Computed values

crystal & symmetry & case & functional & theoretical band-gap energy [eV] \\
\hline
In7As3Sb4 & R3m & - & PBEsol & 0.00 \\
GdIr$_2$Si$_2$ & I4/mmm, #139 & (001) biaxial strain, ε$_∥$ = +2%, ε$_⊥$ = 0 & HSE06 & 0.00 \\